Computed values

Crystal & System & Theory & Remark & Result \\
\hline
Ge(100)-2×1 with the dangling bond of every dimer atom saturated by one Br & etch step (*Ge)2(*GeBr)GeBr + HCl(g) → (*Ge)2GeBrCl + *GeHBr (HCl breaking the Ge-Ge dimer bond), cell area 1.28 nm² & RPBE//r2SCAN+rVV10 & not checked against measurements & adsorption energy before reaction (negative if bound) 0.01 eV; reaction energy (from the separated reactants to the product) 1.47 eV \\
α-cristobalite SiO$_{2}$(101) surface with 4.9 single silanol groups/nm² & reaction Sn-O-H* + AlMe3 → Sn-O-AlMe2* + CH4 (next cycle's ligand exchange; following O-H* + SnCl4 → O-SnCl3* + HCl and then O-SnCl3* + H2O → O-SnCl2(OH)* + HCl and then O-SnCl2(OH)* + H2O → O-SnCl(OH)2* + HCl and then O-SnCl(OH)2* + H2O → O-Sn(OH)3* + HCl; the grafted Sn is bonded to one O and one OH of the surface), cell area 1.63 nm² & r2SCAN+rVV10 & not checked against measurements; the starting surface has a lower form & adsorption energy before reaction (negative if bound) -1.44 eV; reaction energy (from the separated reactants to the separated products) -2.56 eV; reaction energy (from the separated reactants to the separated products, at the best site found) -2.64 eV; reaction energy (from the separated reactants to the adsorbed products, before desorption) -2.78 eV; desorption energy of the gaseous product 0.23 eV \\
(0001) face of β-Si$_{3}$N$_{4}$ bearing 6.0 NH$_{2}$ and 6.0 NH per 100 Å² & reaction N-SiH(NMe2)2* + N → N-Si(NMe2)2* + NH (hydrogen abstraction by a radical; following N-H* + SiH(NMe2)3 → N-SiH(NMe2)2* + HNMe2; the grafted Si is bonded to one NH of the surface), cell area 1.50 nm² & HSE06-D3(BJ)//r2SCAN+rVV10 & not checked against measurements; no other adsorption site was searched & adsorption energy before reaction (negative if bound) -0.09 eV \\